At the PBEsol level, Th31 Yb1 (space group No. 221) shows a magnetization M of 0.00 μ_B/atom. According to r2SCAN, Cr3MnAl2 (space group P4mm) has a magnetization M of 0.11 μ_B/atom. According to r2SCAN, Ba8 Pt5 (space group No. 38) has a magnetization M of 0.00 μ_B/atom. At the r²SCAN+rVV10 level, alpha-GaPO₄ (space group No. 152) shows a magnetization M of 0.00 μ_B/atom.